At the r2SCAN on HSE06 geometries level, interstitial N next to interstitial O in 4H-SiC in P63mc (4H polytype, charge +2, spin 1/2, about Cs symmetry, nucleus: Si with 4 C at 1.85 to 1.90 Å, 2.77 Å from the atom with the most spin, mean of 2 alike) (remark: the isotropic part lacks core polarization) shows a ²⁹Si a$_{iso}$ of -57.3 MHz and an axial spin-dipolar term b of the ²⁹Si A-tensor (A∥ = a$_{iso}$ + 2b) of -7.78 MHz.
According to PBEsol on HSE06 geometries, a vacancy–oxygen defect pair (V$_\text{Si}$–O$_\text{i}$) in Si (charge -1, spin 1/2, about C2v symmetry, nucleus: Si with 4 Si at 2.36 to 2.38 Å, 2.38 Å from the atom with the most spin, mean of 2 alike) (remark: rough, as it's sensitive to the k-mesh; the isotropic part lacks core polarization) has a ²⁹Si a$_{iso}$ of -16.0 MHz and an axial spin-dipolar term b of the ²⁹Si A-tensor (A∥ = a$_{iso}$ + 2b) of -4.04 MHz.
According to DD-PBE0 on HSE06 geometries, an aluminum–vacancy defect pair (AlSi–VO) in α-quartz SiO$_2$ (charge 0, spin 1/2, about C1 symmetry, nucleus: Si with 3 O at 1.60 to 1.61 Å, with the most spin) (remark: this charge is never the stable one; the isotropic part lacks core polarization) has a ²⁹Si a$_{iso}$ of -722 MHz and an axial spin-dipolar term b of the ²⁹Si A-tensor (A∥ = a$_{iso}$ + 2b) of -46.6 MHz.
According to r2SCAN on HSE06 geometries, B on Si's site in beta-Si3N4 in P63/m (charge 0, spin 1/2, about Cs symmetry, nucleus: Si with 4 N at 1.73 to 1.76 Å, 3.25 Å from the atom with the most spin, mean of 2 alike) (remark: the isotropic part lacks core polarization) has a ²⁹Si a$_{iso}$ of 5.13 MHz and an axial spin-dipolar term b of the ²⁹Si A-tensor (A∥ = a$_{iso}$ + 2b) of -0.50 MHz.